{"compound": "platinum diselenide", "system": "ultrathin sheet", "method": "HSE06", "ionization energy [eV]": 6.22}
{"compound": "SbInSe2Te", "system": "sheet, +0.5% biaxial strain in its plane", "method": "PBE+D3", "remark": "doubtful", "ionization energy [eV]": 5.22}
{"compound": "GeBi2Te4", "system": "sheet, -1.6% uniaxial strain in its plane, at right angles to a shortest lattice vector", "method": "HSE06@PBE", "ionization energy [eV]": 5.38}
{"compound": "SnPtSe₄", "system": "ultrathin sheet, biaxially strained in plane by +0.75%", "method": "optB88-vdW", "ionization energy [eV]": 5.74}
{"compound": "copper tungsten sulfide", "system": "ultrathin sheet", "method": "PBEsol", "ionization energy [eV]": 5.69}
{"compound": "molybdenum disulfide", "system": "ultrathin sheet", "method": "rSCAN", "ionization energy [eV]": 6.18}
{"compound": "InGaSe₂", "system": "ultrathin sheet", "method": "PBEsol+D3(BJ)", "remark": "doubtful", "ionization energy [eV]": 5.72}
{"compound": "Si₂AsP", "system": "ultrathin sheet, biaxially strained in plane by +4%", "method": "HSE06", "remark": "doubtful", "ionization energy [eV]": 6.07}
{"compound": "molybdenum ditelluride", "system": "ultrathin sheet", "method": "LDA", "ionization energy [eV]": 5.15}
{"compound": "WMoO₆", "system": "ultrathin sheet, biaxially strained in plane by -0.75%", "method": "revTPSS", "remark": "doubtful", "ionization energy [eV]": 8.18}
{"compound": "Hf₂TeSeS₂", "system": "ultrathin sheet, biaxially strained in plane by +0.5%", "method": "r2SCAN", "ionization energy [eV]": 5.88}
{"compound": "In₃GaTe₄", "system": "ultrathin sheet, biaxially strained in plane by +1.5%", "method": "HSE06@PBE", "ionization energy [eV]": 5.64}
{"compound": "cadmium sulfide", "system": "ultrathin sheet", "method": "PBE", "ionization energy [eV]": 5.26}
{"compound": "BiSbSe3", "system": "sheet", "method": "r2SCAN", "ionization energy [eV]": 5.77}
{"compound": "bismuth telluroiodide", "system": "ultrathin sheet, biaxially strained in plane by +0.75%", "method": "HSE06@PBE", "remark": "doubtful", "ionization energy [eV]": 6.05}
{"compound": "PdPtSe₂S₂", "system": "ultrathin sheet, uniaxially strained by +2.25% along a shortest lattice vector", "method": "HSE06@PBE", "ionization energy [eV]": 5.99}
{"compound": "indium monosulfide", "system": "ultrathin sheet", "method": "revTPSS", "ionization energy [eV]": 6.51}
{"compound": "Ga₄Se₃S", "system": "ultrathin sheet, biaxially strained in plane by +1%", "method": "HSEsol", "remark": "doubtful: the step to a band edge, which was taken from another method's bands, may not hold here", "ionization energy [eV]": 6.43}
{"compound": "ZnTeMoO₆", "system": "ultrathin sheet", "method": "r2SCAN", "ionization energy [eV]": 8.14}
{"compound": "Bi₃SbTe₆", "system": "ultrathin sheet", "method": "PBEsol", "ionization energy [eV]": 5.26}
{"compound": "Sn₂SSe₃", "system": "ultrathin sheet", "method": "LDA", "remark": "doubtful", "ionization energy [eV]": 6.13}
{"compound": "HfZrO₃Te", "system": "ultrathin sheet, uniaxial Δa/a0 = +2% at fixed transverse dimensions, with a the shortest lattice vector", "method": "PBE", "remark": "doubtful", "ionization energy [eV]": 5.05}
{"compound": "W₂S₃Se", "system": "ultrathin sheet, biaxially strained in plane by +2%", "method": "optB88-vdW", "remark": "doubtful", "ionization energy [eV]": 5.95}
{"compound": "ZrSnS₄", "system": "ultrathin sheet", "method": "PW91", "ionization energy [eV]": 6.64}
{"compound": "Ga₂SeS", "system": "ultrathin sheet", "method": "r2SCAN", "ionization energy [eV]": 6.21}
{"compound": "silver bromide", "system": "ultrathin sheet, lattice parameters set to AgI values", "method": "HSE06", "ionization energy [eV]": 7.16}
{"compound": "MoSe2", "system": "sheet, on the lattice of MoS2", "method": "HSE06", "ionization energy [eV]": 5.56}
{"compound": "Sn₂Ge₂Se₅S₃", "system": "ultrathin sheet, biaxially strained in plane by +2.4%", "method": "HSE06@PBE", "remark": "doubtful", "ionization energy [eV]": 6.66}
{"compound": "IrMoSe₄", "system": "ultrathin sheet", "method": "PBE", "ionization energy [eV]": 4.59}
{"compound": "WS2", "system": "sheet", "method": "BLYP", "ionization energy [eV]": 5.42}
{"compound": "CdI2", "system": "sheet", "method": "PBE", "ionization energy [eV]": 6.41}
{"compound": "WMoS₄", "system": "ultrathin sheet", "method": "SCAN", "ionization energy [eV]": 6.09}